compound  symmetry  method  average nearest-neighbor distance at the 4-coordinate Pb site [Å]
PbGeSi$_6$  Cm  DFT (r2SCAN)  2.596